At the r2SCAN+U level, KCr2SnO8 [P1] shows a per-atom electron population of the occupied K(3p) states of 6.0, a VBM-referenced center of mass of the occupied K 3p partial DOS of -12.93 eV, a per-atom electron population of the occupied Cr(3d) states of 3.9, a VBM-referenced center of mass of the occupied Cr 3d partial DOS of -5.34 eV, a per-atom electron population of the occupied Sn(5s) states of 0.6 and a VBM-referenced center of mass of the occupied Sn 5s partial DOS of -8.47 eV. At the r2SCAN meta-GGA level, SrCaF4 [P4/mmm] shows an average volume per atom of 15 Å³/atom. At the r2SCAN meta-GGA level, monoclinic K4Mo2O6S2·3H2O [#15] shows a magnitude of CQ(S) of 7.11 MHz and a highest-frequency S NQR line of 3.58 MHz. According to r2SCAN meta-GGA, tetragonal InZn2Hf [#123] has a wavelength at the reflectance minimum of 720 nm and a dip reflectance of 44 %.